Calculated properties

Crystal, Case, Method, Remark, Bond dissociation energy at 0 K [eV]
gas-phase dissociation ZrCl2(OiPr) → ZrCl(OiPr) + Cl, -, CCSD(T)//ωB97X-D3(BJ), not checked against measurements; a ground state's spin is unsure, 5.43
gas-phase dissociation ZrCl3(dmae) → ZrCl2(dmae) + Cl, dmae: 2-dimethylaminoethoxo, PBE0-D3(BJ)//ωB97X-D3(BJ), not checked against measurements, 4.89
gas-phase dissociation Pt(MeCp)HMe2 → Pt(MeCp)Me2 + H, -, B2GP-PLYP-D3(BJ)//ωB97X-D3(BJ), not checked against measurements, 2.87
reaction HfCl4(C2H4)(g) → HfCl3(C2H4)(g) + Cl(g), -, CCSD(T)//ωB97X-D3(BJ), not checked against measurements, 4.21
the gas-phase dissociation Fe(CO)4(PF3) → Fe(CO)4 + PF3, -, r2SCAN-D4//ωB97X-D3(BJ), not checked against measurements; the double hybrid and the other functionals disagree; a ground state's spin is unsure, 1.77
the gas-phase dissociation ScCl3(PMe3) → ScCl3 + PMe3, -, B2GP-PLYP-D3(BJ)//ωB97X-D3(BJ), not checked against measurements, 1.73
gas-phase dissociation Sb(OH)(OiPr)2 → Sb(OiPr)2 + OH, -, ωB97M-V//ωB97X-D3(BJ), not checked against measurements, 3.82
the gas-phase dissociation InCl2(iPr-amd) → InCl2 + iPr-amd, "iPr-amd: N,N'-diisopropylacetamidinato", r2SCAN-D4//ωB97X-D3(BJ), not checked against measurements, 3.42
Pt(CO)3(NH3) → Pt(CO)3 + NH3 (gas phase), -, CCSD(T)//ωB97X-D3(BJ), not checked against measurements, 0.20
gas-phase dissociation Fe(chd)(CO)3 → Fe(CO)3 + chd, "chd: 1,3-cyclohexadiene", r2SCAN-D4//ωB97X-D3(BJ), not checked against measurements; the double hybrid and the other functionals disagree, 2.74
the gas-phase dissociation LaH(NEtMe)2 → LaH(NEtMe) + NEtMe, -, ωB97M-V//ωB97X-D3(BJ), not checked against measurements, 3.60
the gas-phase dissociation CrO2Et2 → Cr(O)Et2 + O, -, PBE0-D3(BJ)//ωB97X-D3(BJ), not checked against measurements; the double hybrid and the other functionals disagree, 4.92
gas-phase dissociation NbF4(OiPr) → NbF3(OiPr) + F, -, ωB97M-V//ωB97X-D3(BJ), not checked against measurements, 5.35
the gas-phase dissociation CrCpF → CrF + Cp, -, r2SCAN-D4//ωB97X-D3(BJ), not checked against measurements, 2.99
gas-phase dissociation LaCl2(NEt2) → LaCl(NEt2) + Cl, -, r2SCAN-D4//ωB97X-D3(BJ), not checked against measurements, 5.28
gas-phase dissociation NbF5(NMe3) → NbF5 + NMe3, -, PBE0-D3(BJ)//ωB97X-D3(BJ), not checked against measurements, 1.20